DFT results

## SiO<sub>2</sub>(101) surface in the α-cristobalite phase with a silanol number of 4.9 OH/nm² (single silanols), etch step (*O)SiF3 + SF4(g) → *OSF3 + SiF4(g) (SF4 breaking the last Si-O back bond; once the site has reacted with 2 HF), 1.63 nm² cell
r2SCAN+rVV10 results
remark: not checked against measurements; a better way to the gas may need less
E<sub>des</sub> of the gaseous product: 0.32 eV

## Si(111) with one H bonded to every outermost Si atom, etch step (*Si)SiI3 + I(g) → *Si• + SiI4(g) (I• breaking the last Si-Si back bond), 1.15 nm² cell
HSE06-D3(BJ)//r2SCAN+rVV10 with a ωB97M-V cluster correction results
remark: not checked against measurements; its electronic state is in doubt
E<sub>des</sub>(product): 0.71 eV